Simulation summary

| crystal | case | theory | remark | ∂(ε(0/-1) − E_VBM)/∂P [meV/GPa] | pressure dependence of the (0/-1) level depth below EC, d(EC − ET)/dP [meV/GPa] |
|---|---|---|---|---|---|
| rhombohedral LAO | zinc at the aluminum position (Zn_{Al}), lowest-energy configuration for each charge state | HSE06 | rough, as the host's stress is far from linear; not checked against measurements | 4 | -13 |